Simulation summary

* CdHfTiO5 [Cmc2_1, No. 36]: PBEsol cell volume per atom 13.3 Å³/atom
* PbS2 [Pa-3, No. 205]: HSE06 cell volume per atom 27.8 Å³/atom
* Hf2ReS3Se2Te [Cm, No. 8]: rev-vdW-DF2 cell volume per atom 22.5 Å³/atom
* Co4CuPt3Ni6 [P1, No. 1]: r2SCAN cell volume per atom 11.9 Å³/atom
* Y2SSe2 [R3m, No. 160]: MACE-MPA-0+D3(BJ) (machine-learned potential) cell volume per atom 26.6 Å³/atom
* Sr2Pd6Sn [C2/m, No. 12]: PET-OMat-S (machine-learned potential) cell volume per atom 20.7 Å³/atom
* In8As2PSb5 [Cm]: r2SCAN cell volume per atom 32.3 Å³/atom
* Ba4BiI5 [Immm, No. 71]: MACE-MPA-0 (machine-learned potential) cell volume per atom 50.6 Å³/atom